DFT results

Within a mean-field microkinetic model on optB88-vdW//rev-vdW-DF2 (worse than guessing on published processes), thermal ALD of NiSi on Ni/Si-terminated NiSi(111) from Ni(dmap)2, then SiHCl3, then H2 (doses: 10 Pa for 2 s then 100 Pa for 10 s then 100 Pa for 10 s, with 5 s purges, dmap: 1-dimethylamino-2-propoxide) (remark: this model missed its lab check; the precursor already loosens a ligand as it lands; the model has no sink for the precursor's carbon, so any that stays limits growth; saturation is unsure, as dense layers rebuild the surface; no growth of NiSi, with solid SiO2 favoured; that may be false, as this functional puts deposition too far uphill; not yet steady) is found to have a net growth per cycle of nickel at a deposition temperature of 300 °C of 0.10 atoms/nm² and a net growth per cycle of silicon at a deposition temperature of 300 °C of 0.052 atoms/nm².
thermal ALD of Ni2Si on Ni-terminated δ-Ni2Si(100) (axes b < a < c) from NiCp(NO), then SiH3Cl (doses: 10 Pa for 2 s then 100 Pa for 10 s, with 5 s purges) was studied in a mean-field microkinetic model on RPBE//rev-vdW-DF2 (worse than guessing on published processes) (remark: this model missed its lab check; the precursor already loosens a ligand as it lands; the model has no sink for the precursor's carbon, so any that stays limits growth; some by-products' volatility is assumed; saturation is unsure, as dense layers rebuild the surface; no growth of Ni2Si, with solid C favoured; that may be false, as this functional puts deposition too far uphill; not yet steady), where its net growth per cycle of nickel at a deposition temperature of 400 °C equals 0.00 atoms/nm² and its net growth per cycle of silicon at a deposition temperature of 400 °C equals 0.00 atoms/nm².
Within a mean-field microkinetic model on optB88-vdW//rev-vdW-DF2 (worse than guessing on published processes), the NiSi$_{2}$ film grown by thermal ALD from sequential NiCl$_{2}$ and Si$_{3}$H$_{8}$ exposures, in that order, on Si-terminated NiSi$_{2}$(111) (doses: 10 Pa for 2 s then 100 Pa for 10 s, with 5 s purges) (remark: this model missed its lab check; growth from the precursor alone may be false; some by-products' volatility is assumed; saturation is unsure, as dense layers rebuild the surface; unlimited, CVD-like growth from an endless supply of gas; the amount may depend on the film's assumed reach) is found to have a net growth per cycle of nickel at a deposition temperature of 400 °C of 33 atoms/nm² and a net growth per cycle of silicon at a deposition temperature of 400 °C of 66 atoms/nm².